Calculated properties

We ran HSE06 on InAl3As2Bi2 (P3m1) (on the lattice of InAl3As2Sb2) and found that its computed bandgap is 0.00 eV.

When Ag1 Au7 Cu1 Sn3 (Imm2) (+2.4% axial strain in the [010] direction) is calculated with HISS, the computed bandgap is 0.00 eV.

We ran vdW-DF2 on La4 Ni1 O8 (Cmmm) and found that its computed bandgap is 0.87 eV.

We ran rev-vdW-DF2 on Se1 Te2 (R3m) and found that its computed bandgap is 0.36 eV.

When Cd1 Cs4 Sn2 Zn1 (C2/m) (lattice fixed to that of Rb4CdZnSn2) is calculated with optB86b-vdW (remark: doubtful: the gap is so narrow that the bands may be crossed or inverted), the computed bandgap is 0.10 eV.

We ran PBEsol on Cu7 W6 (R-3m) and found that its computed bandgap is 0.00 eV.

When As3 Ba2 Cu3 Sr1 (R32) (R32 site ordering, fraction of unlike pairs = 67%) is calculated with HSE06 (remark: doubtful), the computed bandgap is 0.42 eV.

We ran PBEsol on Cd1 Hg1 S1 Se1 (P3m1) (ε_biax = -1.6% in the (0001) plane) and found that its computed bandgap is 0.00 eV.

We ran HSE06 on Ru3 V5 (P4/mmm) (ε_biax = +0.75% in the (001) plane) and found that its computed bandgap is 0.00 eV.

We ran HSE06 on Pb4N2HCl (R-3m) and found that its computed bandgap is 0.00 eV.

We ran PBEsol+DMFT on Co7 Mo1 (Pmmm) and found that its computed bandgap is 0.00 eV.

We ran PBEsol on Si5 Sn1 (P-3m1) and found that its computed bandgap is 0.00 eV.

When Pd1 Pt1 Si4 V6 (Pm) (-3% axial strain along [010] at fixed cross-section) is calculated with HSE06, the computed bandgap is 0.00 eV.

When Ta1 W7 (C2/m) (+0.8% axial strain in the [100] direction) is calculated with HSE06, the computed bandgap is 0.00 eV.

We ran HSE06 on Rb2SrCdSb2 (P-4m2) (on the lattice of Rb2SrCdAs2) and found that its computed bandgap is 1.49 eV.

When C4H4O2 (P2_1) is calculated with HSE06+D3, the computed bandgap is 5.04 eV.